First-principles data

When Ni3Rh3Ga [No. 148] is calculated with DFT (r2SCAN), the mean Bader basin volume (Ni) is 10.8 Å³, the mean Bader basin volume (Rh) is 14.7 Å³ and the mean Bader basin volume (Ga) is 11.2 Å³.